DFT results

compound & space group & case & functional & remark & result & experiment \\
\hline
GaN & - & Tc incorporated on the Ga sublattice, charge +2, spin 1, about C3v symmetry, nucleus: Ga with 4 N at 1.94 to 1.95 Å, 5.24 Å from the atom with the most spin & DD-PBE0 on HSE06 geometries & the isotropic part lacks core polarization & A$_{iso}$(⁶⁹Ga) -1.06 MHz; Ga-69 dipolar hyperfine constant A$_{dip}$ (A∥ = A$_{iso}$ + 2A_dip) 0.14 MHz & - \\
Ru1 Si1 & Pm$\bar{3}$m & uniaxial strain ⊥ (100), zero transverse strain & r2SCAN meta-GGA & run without spin, though a magnetic state lies lower at the highest stress; past the first instability in r2SCAN & in-plane normal stress along [010] at maximum stress (tension positive) 29.9 GPa; normal stress along the in-plane direction transverse to [010] at the highest stress (tensile positive, compressive negative) 29.9 GPa; min. Ru-Ru distance at max. stress (neighbors defined at zero strain) 2.91 angstrom; d$_{max}$(Ru–Ru) at peak stress over the neighbour pairs of the undeformed lattice 4.14 angstrom; min. Si-Si distance at max. stress (neighbors defined at zero strain) 2.91 angstrom; d$_{max}$(Si–Si) at peak stress over the neighbour pairs of the undeformed lattice 4.14 angstrom & - \\
Ge(100)-(2×1), with one OH and one H on each dimer, and every OH on the same side of the row, after replacing 1.6 OH per nm² by F & - & removal of one surface atom as GeF(g), 1.28 nm² cell & r2SCAN+rVV10 & not checked against measurements; an upper bound & energy required for removal at the least strongly held site found, any ligands being taken from the surface 4.93 eV & - \\
reactant-complex minimum on the gas-phase potential energy surface for the oxidative addition RhCl3 + CH3CH2I → Rh(C2H5)Cl3I & - & singlet & ωB97M-V//ωB97X-D3(BJ) & not checked against measurements; a ground state's spin is unsure & enthalpy relative to the separated reactants at 298 K -85.9 kJ/mol & - \\
a shorted capacitor of polar (Pca21) HfO2 (001) between Mo(110) electrodes & - & 8 cation planes thick, bcc Mo strained to fit the film, abrupt single-domain model, polarization counted from cubic fluorite, with 1/2 O added and 1/2 H added for each outermost cation at its top interface, polarized toward the top interface & RPBE on r2SCAN+rVV10 geometries & not checked against measurements; includes any change in the interface's reconstruction & interfacial OH formation energy relative to the stoichiometric interface, with O$_{2}$ and H$_{2}$ at 0 K and no corrections -3.48 eV per OH added & - \\
β-Ga2O3 & C2/m & Mg on Ga's site, charge -1, at a 6-fold site of Ga, Cs symmetry, atom: the defect's Mg, with 6 O as neighbours & r2SCAN meta-GGA & - & on-site IFC along the stiffest principal axis (rest of the lattice fixed) 13.9 eV/Å²; middle eigenvalue of the on-site force-constant matrix with all other atoms held fixed 13.6 eV/Å²; self-force constant along the softest principal axis with the rest of the lattice frozen 9.70 eV/Å² & - \\
a-In–Ga–Zn–O with cation ratio In:Ga:Zn = 1:1:2 & - & Ga atom (bonded to 4 O; 3.00 Å from the defect) at an O vacancy (charge 0; the missing O was bonded to 2 In, 1 Ga and 1 Zn; nearest metals Ga at 1.6 Å, In at 1.9 Å, Zn at 2.3 Å, In at 2.7 Å and Ga at 3.0 Å) & HSE06 on r2SCAN geometries & such values missed their lab check; a learned potential made the glass; includes a lasting rearrangement of the glass & ⁷¹Ga NMR quadrupolar coupling parameter C_Q 10.3 MHz & - \\
amorphous Ga-Zn-O with Ga:Zn = 1:5 & - & Ga atom (bonded to 4 O at 1.82 to 1.89 Å) (the higher in coupling of 2 such), undefected host, quenched structure no. 5 & HSE06 on r2SCAN geometries & such values missed their lab check; a learned potential made the glass & ⁷¹Ga NMR quadrupolar coupling parameter C_Q -13.6 MHz & - \\
TiSi & Pnma & Ni migration by the vacancy mechanism, on Ti's site, paired with a vacancy of Ti, axes b < c < a & RPBE on r2SCAN geometries & not checked against measurements; activation energies built on it missed their lab check & diffusion barrier along [010] 2.99 eV; E$_{m}$ (3D), upper bound 3.41 eV; energy of the highest solute–vacancy exchange transition state above the lowest-energy solute–vacancy pair 0.80 eV & - \\
a shorted capacitor of polar (Pca21) HfO2 (001) between W-ended WN(0001) electrodes & - & 8 cation planes thick, NiAs-type WN strained to fit the film, abrupt single-domain model, polarization counted from cubic fluorite & RPBE on r2SCAN+rVV10 geometries & the same calculation in r2SCAN+rVV10 missed its lab check; the electrode is strained by up to 6.7%; includes any change in the interface's bonding & n-type SBH difference between polarization states (away from minus toward the electrode) -0.49 eV & - \\
CH$_{3}$CHCH$_{3}$* → CH$_{3}$CCH$_{3}$* + H* on the Mo/Si-terminated (110) surface of tetragonal MoSi$_{2}$ & - & - & RPBE//rev-vdW-DF2 & - & energy barrier for the surface reaction from the adsorbed initial state 0.77 eV & - \\
Ni & Fm$\bar{3}$m & (223) surface, miscut from (111), without reconstruction & LDA on rescaled PBEsol geometries & not checked against measurements & E$_{vac}$ − E$_{F}$ 5.30 eV & Ni (A1 (fcc), Fm-3m): work function = 5.01 eV (photoelectric emission) \\